Calculations on SnPN3 (space group Amm2, orthorhombic) with DFT-LDA yield a calculated electronic band gap of 1.12 eV.